DFT results

When CuNi in I41/amd, tetragonal is calculated with DFT (r2SCAN), the density of states at the Fermi level is 0.949 states/eV per atom and the mean Fermi velocity is 2.031 10⁵ m/s.

When Rb2Ni3ZrF12 in R-3m is calculated with DFT (r2SCAN), the largest spin moment on one atom is 1.760 μB.